Simulation summary

crystal	case	theory	remark	result
Cu (111), bare	reaction [C5H7O2]* + Hf(MeCp)2Me(OMe) → Me* + [C5H7O2]Hf(MeCp)2(OMe)* (Hf(MeCp)2Me(OMe) = methoxo(methyl)bis(methylcyclopentadienyl)hafnium) at a full inhibitor layer of acetylacetone (enol) (bound by Hacac → C5H7O2* + ½ H2; 2.7 per nm²), 10 Pa gas pressure, 1.48 nm² cell	transition-state theory on r2SCAN+rVV10	not checked against measurements; a product has no bond to the surface, and might desorb; from a constrained structure, not a true saddle; the true top may be higher; with estimated vibrations	log10 of the reverse rate constant in s⁻¹ (250 °C) -4.9
bare W(110)	reaction HfCl4 → HfCl3* + Cl* at a full inhibitor layer of methanesulfonic acid (bound by MeSO3H → CH3SO3* + ½ H2; 6.1 per nm²), 1.48 nm² cell, gas at 10 Pa	transition-state theory on rev-vdW-DF2//r2SCAN+rVV10	not checked against measurements; a product has no bond to the surface, and might desorb; an inhibitor lifts off the surface, over an unknown barrier; from a constrained structure, not a true saddle; includes a rearrangement of the surface; the inhibitors move aside, over an unknown barrier; with estimated vibrations	log10 of the reverse rate constant in s⁻¹ (250 °C) 5.4
bare Mo(110)	reaction [C2H5O]* + HfCl4 → Cl* + [C2H5O]HfCl3 at a full inhibitor layer of ethanol (bound by EtOH → C2H5O* + ½ H2; 5.9 per nm²), less one molecule per cell,, 1.54 nm² cell, gas at 10 Pa	transition-state theory on rev-vdW-DF2//r2SCAN+rVV10	not checked against measurements; from a constrained structure, not a true saddle; the reference layer relaxed to a lower form; the top may be a constrained point on the way into the layer; with estimated vibrations	log10 of the reverse rate constant in s⁻¹ (250 °C) 0.1; log10 of the reaction probability per collision (250 °C) -9.7
Ru (0001), bare	reaction [C4H7O]* + Ru(tmm)(CO)3 → [C4H7O]Ru(tmm)(CO)2* + CO (Ru(tmm)(CO)3 = tricarbonyl(trimethylenemethane)ruthenium) at a full inhibitor layer of butanal (bound by butanal → C4H7O* + ½ H2; 3.8 per nm²), less one molecule per cell,, 10 Pa gas pressure, 1.57 nm² cell	transition-state theory on rev-vdW-DF2//r2SCAN+rVV10	not checked against measurements; from a constrained structure, not a true saddle; with estimated vibrations	log10 of the reverse rate constant in s⁻¹ (250 °C) 6.9; log10 of the reaction probability per collision (250 °C) -4.1
clean TiN(100)	reaction C5H13O2Si* → C3H7* + C2H6O2Si* at a full inhibitor layer of trimethoxy(propyl)silane (bound by Si(nPr)(OMe)3 → SiC5H13O2* + CH3O*; 1.7 per nm²), simulation cell cross-section 1.78 nm²	transition-state theory on rev-vdW-DF2//r2SCAN+rVV10	r2SCAN+rVV10 missed its lab check on layers' densities and losses; an unconfirmed saddle; the products may lie far above their lowest places; the saddle may be that of another motion; with estimated vibrations	log10 of the reverse rate constant in s⁻¹ (250 °C) 12.7
amorphous HfO2 with 6.7 OH/nm²	reaction O-H* + Hf(NEtMe)4 → O-Hf(NEtMe)3* + HNEtMe (Hf(NEtMe)4 = tetrakis(ethylmethylamido)hafnium) at a full inhibitor layer of acetylacetone (enol) (bound by Hacac + OH* → C5H7O2* + H2O; 3.3 per nm²), 10 Pa gas pressure, 1.19 nm² cell	transition-state theory on rev-vdW-DF2//r2SCAN+rVV10	not checked against measurements; a surface atom is drawn up, over an unknown barrier; an unconfirmed saddle; one patch of a glass that a learned potential made; with estimated vibrations	log10 of the reverse rate constant in s⁻¹ (250 °C) 5.8; log10 of the reaction probability per collision (250 °C) -24.8